DFT results

Sc₆Ir₅Al (Immm) / r2SCAN / 3d orbital population per Sc atom (occupied states) 1.9 / occupied Sc 3d band center relative to the Fermi level -2.87 eV / 5d orbital population per Ir atom (occupied states) 8.1 / occupied Ir 5d band center relative to the Fermi level -3.14 eV / 3p orbital population per Al atom (occupied states) 2.5 / occupied Al 3p band center relative to the Fermi level -2.88 eV
RbNpSe2 (R-3m) / r2SCAN+rVV10 / 4p orbital population per Rb atom (occupied states) 6.0 / occupied Rb 4p band center relative to the valence band maximum -11.85 eV / 6d orbital population per Np atom (occupied states) 1.9 / 5f orbital population per Np atom (occupied states) 4.2 / occupied Np 5f band center relative to the valence band maximum -0.74 eV / 4p orbital population per Se atom (occupied states) 4.8
SrMg₄Pt₂ (P4₂/mnm) / r2SCAN / 5d orbital population per Pt atom (occupied states) 9.5 / occupied Pt 5d band center relative to the Fermi level -3.09 eV
La₅Si₃N₉ (Cmce) / r2SCAN / 5d orbital population per La atom (occupied states) 1.3 / occupied La 5d band center relative to the valence band maximum -2.35 eV / 4f orbital population per La atom (occupied states) 0.2 / occupied La 4f band center relative to the valence band maximum -1.45 eV / 3p orbital population per Si atom (occupied states) 1.0 / occupied Si 3p band center relative to the valence band maximum -4.33 eV
Au₃In₂Sn₂ (C2/m) / r2SCAN / 5d orbital population per Au atom (occupied states) 9.6 / occupied Au 5d band center relative to the Fermi level -4.99 eV / 5s orbital population per In atom (occupied states) 1.4 / occupied In 5s band center relative to the Fermi level -5.19 eV / 5p orbital population per In atom (occupied states) 1.9 / occupied In 5p band center relative to the Fermi level -3.73 eV
YB12 (Fm-3m) / r2SCAN / 4d orbital population per Y atom (occupied states) 1.9 / occupied Y 4d band center relative to the Fermi level -4.56 eV / 2p orbital population per B atom (occupied states) 2.3 / occupied B 2p band center relative to the Fermi level -5.12 eV
CsKSiTeSe₂ (P1̄) / r2SCAN+rVV10 / 5p orbital population per Cs atom (occupied states) 6.0 / occupied Cs 5p band center relative to the valence band maximum -7.97 eV / 3p orbital population per K atom (occupied states) 6.0 / occupied K 3p band center relative to the valence band maximum -13.47 eV / 3p orbital population per Si atom (occupied states) 2.4 / 5s orbital population per Te atom (occupied states) 1.8
NiPdF₆ (R3̄) / r2SCAN+U / 3d orbital population per Ni atom (occupied states) 8.1 / occupied Ni 3d band center relative to the valence band maximum -1.82 eV / 4d orbital population per Pd atom (occupied states) 7.6 / occupied Pd 4d band center relative to the valence band maximum -3.37 eV / 2p orbital population per F atom (occupied states) 5.6 / occupied F 2p band center relative to the valence band maximum -2.97 eV
K4Pb3O8 (R-3m) / r2SCAN / 2p orbital population per O atom (occupied states) 5.0 / occupied O 2p band center relative to the valence band maximum -1.36 eV
C₈H₂O₃Br₂ (P1̄) / r2SCAN+rVV10 / 4p orbital population per Br atom (occupied states) 5.0 / occupied Br 4p band center relative to the valence band maximum -1.95 eV
Sn₄Bi (R3̄m) / r2SCAN+rVV10 / 6p orbital population per Bi atom (occupied states) 3.0 / occupied Bi 6p band center relative to the Fermi level -3.08 eV
Y₃Pd₃Al₂ (P6₃/mcm) / r2SCAN / 4d orbital population per Y atom (occupied states) 2.0 / occupied Y 4d band center relative to the Fermi level -2.18 eV / 4d orbital population per Pd atom (occupied states) 9.3 / occupied Pd 4d band center relative to the Fermi level -3.69 eV / 3p orbital population per Al atom (occupied states) 2.3 / occupied Al 3p band center relative to the Fermi level -3.02 eV
Cu₃MgV₄O₁₄ (P1) / r2SCAN+U / 3d orbital population per Cu atom (occupied states) 9.1 / occupied Cu 3d band center relative to the valence band maximum -3.14 eV / 3d orbital population per V atom (occupied states) 2.9 / occupied V 3d band center relative to the valence band maximum -3.39 eV / 2p orbital population per O atom (occupied states) 4.9 / occupied O 2p band center relative to the valence band maximum -2.53 eV
Na2SrPaS4 (I-4m2) / r2SCAN+rVV10 / 6d orbital population per Pa atom (occupied states) 2.4 / 5f orbital population per Pa atom (occupied states) 1.8 / occupied Pa 5f band center relative to the valence band maximum -1.16 eV / 3p orbital population per S atom (occupied states) 4.9 / occupied S 3p band center relative to the valence band maximum -3.17 eV
Ca2Rh2In3Sn (Cm) / r2SCAN / 5s orbital population per Sn atom (occupied states) 1.4 / occupied Sn 5s band center relative to the Fermi level -7.65 eV / 5p orbital population per Sn atom (occupied states) 2.9 / occupied Sn 5p band center relative to the Fermi level -2.93 eV
RbNa₂Np₂O₇ (P1̄) / r2SCAN+U / 2p orbital population per O atom (occupied states) 4.7 / occupied O 2p band center relative to the valence band maximum -2.70 eV
BaNiGa (P2₁/c) / r2SCAN / 4p orbital population per Ga atom (occupied states) 2.8 / occupied Ga 4p band center relative to the Fermi level -1.86 eV
MgMn₅Cr(PO₄)₆ (P1) / r2SCAN+U / 2p orbital population per O atom (occupied states) 5.1 / occupied O 2p band center relative to the valence band maximum -3.67 eV
CeNi2Sn2 (I4/mmm) / r2SCAN / 5d orbital population per Ce atom (occupied states) 2.2 / occupied Ce 5d band center relative to the Fermi level -2.20 eV / 4f orbital population per Ce atom (occupied states) 1.1 / occupied Ce 4f band center relative to the Fermi level -0.48 eV / 3d orbital population per Ni atom (occupied states) 8.9 / occupied Ni 3d band center relative to the Fermi level -1.67 eV
PtC₁₀N₂H₈Cl₂F₂ (P1̄) / r2SCAN+rVV10 / 2p orbital population per N atom (occupied states) 3.5 / occupied N 2p band center relative to the valence band maximum -6.15 eV / 1s orbital population per H atom (occupied states) 0.7 / occupied H 1s band center relative to the valence band maximum -6.55 eV / 5d orbital population per Pt atom (occupied states) 8.5 / occupied Pt 5d band center relative to the valence band maximum -1.70 eV
ScZrIrZn (F4̄3m) / r2SCAN / 3d orbital population per Zn atom (occupied states) 9.9 / occupied Zn 3d band center relative to the Fermi level -7.60 eV
Sc₂SiC (C2/c) / r2SCAN / 3d orbital population per Sc atom (occupied states) 1.7 / 3p orbital population per Si atom (occupied states) 3.1 / 2p orbital population per C atom (occupied states) 3.5 / occupied C 2p band center relative to the Fermi level -2.02 eV
C7H9ClN4O2 (P-1) / r2SCAN+rVV10 / 2p orbital population per C atom (occupied states) 2.7 / occupied C 2p band center relative to the valence band maximum -5.31 eV / 1s orbital population per H atom (occupied states) 0.7 / occupied H 1s band center relative to the valence band maximum -5.05 eV / 2p orbital population per O atom (occupied states) 4.4 / occupied O 2p band center relative to the valence band maximum -3.62 eV
YMg₂Zn₁₀ (Fmmm) / r2SCAN / 4d orbital population per Y atom (occupied states) 3.1 / occupied Y 4d band center relative to the Fermi level -1.89 eV / 3d orbital population per Zn atom (occupied states) 10 / occupied Zn 3d band center relative to the Fermi level -7.63 eV
Ruddlesden-Popper Ba2PbO4 (I4/mmm) / r2SCAN / 5p orbital population per Ba atom (occupied states) 5.9 / occupied Ba 5p band center relative to the valence band maximum -10.74 eV / 6s orbital population per Pb atom (occupied states) 0.9 / occupied Pb 6s band center relative to the valence band maximum -6.64 eV / 6p orbital population per Pb atom (occupied states) 0.9 / occupied Pb 6p band center relative to the valence band maximum -2.99 eV
LaCoTeO₆ (P312) / r2SCAN+U / 5d orbital population per La atom (occupied states) 1.0 / occupied La 5d band center relative to the valence band maximum -3.20 eV / 4f orbital population per La atom (occupied states) 0.2 / occupied La 4f band center relative to the valence band maximum -2.03 eV / 3d orbital population per Co atom (occupied states) 7.1 / occupied Co 3d band center relative to the valence band maximum -1.83 eV
C14H15N3O4 (P-1) / r2SCAN+rVV10 / 2p orbital population per C atom (occupied states) 2.7 / occupied C 2p band center relative to the valence band maximum -5.68 eV / 1s orbital population per H atom (occupied states) 0.6 / occupied H 1s band center relative to the valence band maximum -6.71 eV / 2p orbital population per O atom (occupied states) 4.6 / occupied O 2p band center relative to the valence band maximum -4.59 eV
Tl2USnTe4 (P2/m) / r2SCAN+rVV10 / 5s orbital population per Sn atom (occupied states) 1.9 / occupied Sn 5s band center relative to the valence band maximum -5.77 eV / 5p orbital population per Sn atom (occupied states) 1.9 / 5s orbital population per Te atom (occupied states) 1.7 / occupied Te 5s band center relative to the valence band maximum -10.95 eV / 5p orbital population per Te atom (occupied states) 4.3
Co₂AlGe₂ (P3̄m1) / r2SCAN / 3d orbital population per Co atom (occupied states) 8.1 / occupied Co 3d band center relative to the Fermi level -1.78 eV / 3p orbital population per Al atom (occupied states) 2.1 / occupied Al 3p band center relative to the Fermi level -4.70 eV / 4s orbital population per Ge atom (occupied states) 1.3 / occupied Ge 4s band center relative to the Fermi level -9.46 eV
Mo₃Ir₅ (Amm2) / r2SCAN / 4d orbital population per Mo atom (occupied states) 5.2 / occupied Mo 4d band center relative to the Fermi level -3.14 eV / 5d orbital population per Ir atom (occupied states) 7.8 / occupied Ir 5d band center relative to the Fermi level -3.86 eV
ScTi₅Fe₆ (Immm) / r2SCAN / 3d orbital population per Sc atom (occupied states) 2.1 / occupied Sc 3d band center relative to the Fermi level -2.00 eV / 3d orbital population per Ti atom (occupied states) 2.9 / occupied Ti 3d band center relative to the Fermi level -2.08 eV / 3d orbital population per Fe atom (occupied states) 7.0 / occupied Fe 3d band center relative to the Fermi level -1.64 eV
AcCdIO₆ (P312) / r2SCAN / 4d orbital population per Cd atom (occupied states) 9.9 / occupied Cd 4d band center relative to the valence band maximum -6.07 eV / 6d orbital population per Ac atom (occupied states) 1.0 / occupied Ac 6d band center relative to the valence band maximum -2.98 eV / 5f orbital population per Ac atom (occupied states) 0.4 / occupied Ac 5f band center relative to the valence band maximum -2.36 eV